Calculated properties

the reaction Ti(cyclo[CCHCHCHCH])(N(CH3)2)3* → Ti(N(CH3)2)3* + cyclo[CCHCHCHCH]* on Si-terminated TiSi(210) (axes b < c < a) was studied in harmonic transition-state theory on optB88-vdW//rev-vdW-DF2 (remark: the same calculation in rev-vdW-DF2 missed its lab check on barriers; an adsorbate's ring lies on the surface, and has nearly left its metal), where its log10 of the forward rate constant in s⁻¹ (200 °C) equals 1.9, its log10 of the forward rate constant in s⁻¹ (300 °C) equals 3.7 and its log10 of the forward rate constant in s⁻¹ (400 °C) equals 4.9.
Within HSE06-D3(BJ)//r²SCAN+rVV10, the reaction O-Ta(NMe2)4* + OH → O-Ta(NMe2)3(OH)* + NMe2 (ligand's substitution by a radical; following O-H* + Ta(NMe2)5 → O-Ta(NMe2)4* + HNMe2; the grafted Ta is bonded to one O of the surface) on α-cristobalite SiO2(101) terminated by 4.9 non-geminal single silanol groups per nm² (periodic surface cell, 1.63 nm²) (remark: not checked against measurements; an electron probably moves on adsorption; the surface has already gained unpaired spins) is found to have an adsorption energy before reaction (negative if bound) of -2.62 eV.
a bcc Mo bicrystal with Hf at its Σ3 (110) twist boundary (solute coverage of one atom per 0.84 nm²) was studied in r²SCAN (remark: only its sign was checked against measurements), where its Rice-Wang change in the work of separation per solute atom (negative if embrittling) (solute at its most stable site on either fracture surface) equals -0.72 eV and its change in the work of separation per area (solute at its most stable site on either fracture surface) equals -0.14 J/m².
gallium grain-boundary diffusion along the CSL Σ5 (310)[001] symmetric tilt boundary in face-centred cubic rhodium was studied in RPBE (remark: the same calculation in r2SCAN missed its lab check), where its segregation energy from its most stable site in bulk Rh (negative if bound) equals -0.28 eV.
Within RPBE, VSi2 (space group P6222) (C40 structure, in shear on (11-21) along [-12-1-3], other stresses relaxed) (remark: the same calculation in r2SCAN missed its lab check) is found to have an ideal shear strength (first peak of the true stress) of 20.1 GPa.
Au migration by the vacancy mechanism in WC (space group P-6m2) (on W's site, paired with a vacancy of W, rich limits set by the pure elements or spontaneous vacancies, ignoring other compounds) was studied in optB86b-vdW on r²SCAN geometries (remark: the same calculation in r2SCAN missed its lab check; diffusion in real samples may be far faster), where its activation energy of diffusion with equilibrium vacancies (W-rich) equals 9.50 eV and its activation energy of diffusion with equilibrium vacancies (C-rich) equals 9.01 eV.
The reaction O-H* + W(NtBu)2(NMe2)2 → O-W(NtBu)2(NMe2)* + HNMe2 (first ligand exchange) on hydroxylated m-HfO2(-111), OH_t = 2.3 nm⁻² and OH_br = 2.3 nm⁻² (t = terminal, br = bridging) (periodic surface cell, 1.31 nm²) was studied in rev-vdW-DF2//r²SCAN+rVV10 (remark: not checked against measurements), where its adsorption energy before reaction (negative if bound) equals -1.42 eV, its reaction energy (from the separated reactants to the separated products) equals -0.52 eV, its reaction energy (from the separated reactants to the separated products, at the best site found) equals -2.21 eV, its reaction energy (from the separated reactants to the adsorbed products, before desorption) equals -1.34 eV and its desorption energy of the gaseous product equals 0.82 eV.
Al(N(CH3)2)2Cp adsorbed on Al-terminated D023-ZrAl3(110) was studied in RPBE//rev-vdW-DF2 (remark: the same calculation in rev-vdW-DF2 missed its lab check), where its formation energy (against Al(N(CH3)2)2Cp(g)) equals -1.10 eV and its formation energy (against Al(s), CH4(g), NH3(g) and H2(g)) equals 9.86 eV.
Within HISS, a Ge vacancy near the interface of SiO2 on Si0.5Ge0.5(001) strained to Si (4.9 Å into the Si0.5Ge0.5 from interface 2, at a site bonded to 2 Ge + 2 Si) (remark: one site in one model; one charge is only metastable; a nearby site is lower; a lower state of another sort isn't counted; the defect moves or rebonds away from this site; the same calculation in HSE06 missed its lab check) is found to have a transition level above valence band of Si0.5Ge0.5 (-2/-3) of 1.72 eV.
a regular Si-Si bond with added 2 F near the interface of Si4O5N2 on Si(001) (0.1 Å into the amorphous Si4O5N2 from interface 2) was studied in HISS (remark: one site in one model; a lower state of another sort isn't counted; not checked against measurements), where its passivation reaction energy (negative if exothermic) exchanging atoms with F2 molecules (Fermi level at mid-gap of Si) equals -7.26 eV and its passivation reaction energy (negative if exothermic) from 2 HF, releasing H2 (Fermi level at mid-gap of Si) equals -1.17 eV.
F on O's site next to a vacancy of Ti in rutile TiO2 (space group P42/mnm) (charge -3, atom: O with 2 Ti at 1.81 to 1.82 Å, 2.0 Å from the defect) was studied in PBEsol ΔSCF on r²SCAN geometries (remark: such values missed their lab check), where its core-level O 1s binding-energy shift (relative to the perfect crystal) equals -0.18 eV.
the reaction CoCp2* → Co(cyclo[CCHCHCHCH])(Cp)* + H* on Co/Si-terminated CoSi(100) precovered with 3.8 I per nm² (1.56 nm² cell) was studied in harmonic transition-state theory on r²SCAN+rVV10//rev-vdW-DF2 (remark: the same calculation in rev-vdW-DF2 missed its lab check on clean surfaces' barriers; the search may have missed a lower arrangement of the layer; the slab's lower magnetic state isn't used; may be too fast, as any rise to the separated fragments isn't counted), where its log10 of the forward rate constant in s⁻¹ (200 °C) equals 11.3, its log10 of the forward rate constant in s⁻¹ (300 °C) equals 11.6 and its log10 of the forward rate constant in s⁻¹ (400 °C) equals 11.8.
Within rev-vdW-DF2, the band of the Si-O stretch of O bonded to three La and Si (mixed with the rock of CH3 bonded to Si; skeletal bend at La bonded to six O; the lower in wavenumber of 2 such; one mode per cell) at the reacting site after the step SiMe3(NMe2) → SiMe3* + NMe2* on bare hexagonal La2O3(0001) (1.2 nm² cell) (remark: not checked against measurements; the product may have lower forms) is found to have an infrared intensity (per cell, field normal to the surface) of 12 km/mol.
Within transition-state theory on rev-vdW-DF2//r²SCAN+rVV10, the reaction Si-H* + Mn(iPr-amd)2 → Si-Mn(iPr-amd)* + HiPr-amd (ligand exchange on a hydrogen-ended surface; iPr-amd = N,N'-diisopropylacetamidinato) on Si(100) (2×1) surface with two H per dimer, one on each dimer atom (periodic surface cell, 1.18 nm²) (remark: not checked against measurements; crowded by its periodic images; the products lie above the transition state) is found to have a log10 of the rate constant of crossing the barrier in s⁻¹ (from the adsorbed state, 100 °C) of 7.2, a log10 of the rate constant of crossing the barrier in s⁻¹ (from the adsorbed state, 200 °C) of 8.4, a log10 of the rate constant of crossing the barrier in s⁻¹ (from the adsorbed state, 300 °C) of 9.1 and a log10 of the rate constant of crossing the barrier in s⁻¹ (from the adsorbed state, 400 °C) of 9.7.
Within r²SCAN+rVV10, the reaction F* + BF2* → BF3 (ligand's removal by a reducing agent's fragment; following BF3 → BF2* + F*; the grafted B is bonded to two Co of the surface) on bare Co(0001) surface (periodic surface cell, 0.84 nm²) (remark: not checked against measurements) is found to have an activation barrier of 0.46 eV and a reverse barrier (from the adsorbed products) of 0.72 eV.
Within r²SCAN on HSE06 geometries, a hafnium substitutional on aluminum paired with an oxygen substitutional on nitrogen in wurtzite AlN (charge -1, spin 1/2, about Cs symmetry, nucleus: Al with 4 N at 1.86 to 1.90 Å, 3.32 Å from the atom with the most spin, mean of 2 alike) (remark: the isotropic part lacks core polarization) is found to have an isotropic ²⁷Al hyperfine coupling a of 28.3 MHz and an axial ²⁷Al hyperfine coupling b (A∥ = a + 2b) of 1.57 MHz.